Simulation summary

formula & space group & method & Hf 5d PDOS at EF (states/eV/Hf atom) & Ir 5d PDOS at EF (states/eV/Ir atom) & Pd 4d PDOS at EF (states/eV/Pd atom) \\
\hline
Hf4IrPd3 & Pm & r2SCAN meta-GGA & 0.93 & 0.16 & 0.13 \\